With LDA, we obtain for Cl6CsCuPdRb in #119 a near-Fermi-level density of states (DOS, window half-width ≈ 0.4 eV) of 0.249 states/eV per atom.